tetragonal Co$_{2}$FePd (P4/nmm, No. 129)
functional: PET-OMat-S (machine-learned potential)
lowest optical phonon at the zone centre (negative if imaginary): 86.53 cm⁻¹

trigonal CsZnInCl$_{6}$ (P312, No. 149)
functional: PBEsol
lowest optical phonon at the zone centre (negative if imaginary): 45.67 cm⁻¹

rhombohedral ordered Rb$_{1.5}$KLi$_{0.5}$As (R-3m, No. 166)
functional: PET-OMat-S+D3(BJ) (machine-learned potential)
lowest optical phonon at the zone centre (negative if imaginary): 41.37 cm⁻¹

orthorhombic ordered Li$_{0.5}$Na$_{0.5}$TaO$_{3}$ (Amm2, No. 38)
functional: SevenNet-0 (machine-learned potential)
lowest optical phonon at the zone centre (negative if imaginary): -179.3 cm⁻¹

tetragonal VRuCo$_{2}$ (P4/mmm, No. 123)
functional: PBEsol
lowest optical phonon at the zone centre (negative if imaginary): 175.5 cm⁻¹

trigonal Na$_{2}$ThAs$_{2}$ (P-3m1, No. 164)
functional: PBEsol
lowest optical phonon at the zone centre (negative if imaginary): 108.8 cm⁻¹
mean electronic relative permittivity: 10.54
long-wavelength refractive index (mean over directions): 3.246

rhombohedral In$_{3}$Ga$_{3}$PAs$_{5}$ (R3, No. 146)
functional: MACE-MPA-0 (machine-learned potential)
lowest optical phonon at the zone centre (negative if imaginary): 53.85 cm⁻¹

triclinic C$_{7}$H$_{7}$ClO$_{4}$ (P-1, No. 2)
functional: r²SCAN+D3(BJ)
lowest optical phonon at the zone centre (negative if imaginary): 39.66 cm⁻¹

cubic ScMnPt$_{4}$ (F-43m, No. 216)
functional: SevenNet-0 (machine-learned potential)
lowest optical phonon at the zone centre (negative if imaginary): -43.74 cm⁻¹

orthorhombic Pt$_{3}$Cu$_{5}$ (Cmmm, No. 65)
functional: PET-MAD-S 1.6 (machine-learned potential)
lowest optical phonon at the zone centre (negative if imaginary): 72.84 cm⁻¹

orthorhombic ordered In$_{0.8}$Ga$_{0.2}$P$_{0.6}$As$_{0.4}$ (Imm2, No. 44)
functional: PET-OMat-S (machine-learned potential)
lowest optical phonon at the zone centre (negative if imaginary): 47.43 cm⁻¹

tetragonal PbMg$_{4}$S$_{3}$Se$_{2}$ (I4mm, No. 107)
functional: PET-OMAD-S (machine-learned potential)
lowest optical phonon at the zone centre (negative if imaginary): 22.21 cm⁻¹

Ni8N (P42/mnm)
functional: PET-OMat-S (machine-learned potential)
lowest optical phonon at the zone centre (negative if imaginary): -40.20 cm⁻¹

orthorhombic MnNi$_{5}$ (Cmmm, No. 65)
functional: SevenNet-l3i5 (machine-learned potential)
lowest optical phonon at the zone centre (negative if imaginary): 152.0 cm⁻¹

monoclinic SrPbSCl$_{2}$ (P2/m, No. 10)
functional: rVV10
lowest optical phonon at the zone centre (negative if imaginary): 42.49 cm⁻¹

tetragonal CoPd$_{3}$Ni$_{4}$ (I4/mmm, No. 139)
functional: PET-OMat-S (machine-learned potential)
lowest optical phonon at the zone centre (negative if imaginary): 109.2 cm⁻¹

LaRuSi2 (Cmcm)
functional: PBEsol
lowest optical phonon at the zone centre (negative if imaginary): 98.35 cm⁻¹

orthorhombic C$_{18}$Br$_{6}$ (Fdd2, No. 43), at p = 1.5 GPa
functional: SevenNet-l3i5+D3(BJ) (machine-learned potential)
lowest optical phonon at the zone centre (negative if imaginary): 16.69 cm⁻¹

monoclinic Na$_{2}$HgSiS$_{3}$Se (Cm, No. 8)
functional: PBEsol
lowest optical phonon at the zone centre (negative if imaginary): 47.09 cm⁻¹
mean electronic relative permittivity: 5.811
long-wavelength refractive index (mean over directions): 2.410

triclinic C$_{6}$H$_{10}$N$_{22}$O$_{4}$ (P-1, No. 2)
functional: rVV10
lowest optical phonon at the zone centre (negative if imaginary): 42.68 cm⁻¹

triclinic C$_{16}$H$_{15}$ (P-1, No. 2), at p = 1.5 GPa
functional: r²SCAN+D3(BJ)
lowest optical phonon at the zone centre (negative if imaginary): 57.42 cm⁻¹

hexagonal Ru$_{7}$Ir$_{3}$ (P-6m2, No. 187)
functional: PET-OMat-S (machine-learned potential)
lowest optical phonon at the zone centre (negative if imaginary): 47.60 cm⁻¹

tetragonal AgCu$_{8}$ (I4/mmm, No. 139)
functional: PET-OMat-S (machine-learned potential)
lowest optical phonon at the zone centre (negative if imaginary): 55.92 cm⁻¹

Au4TeSeS6 (P1)
functional: PET-OMat-S (machine-learned potential)
remark: doubtful: it relaxed to a cell whose proportions differ from the given one's by over 8%
lowest optical phonon at the zone centre (negative if imaginary): 35.09 cm⁻¹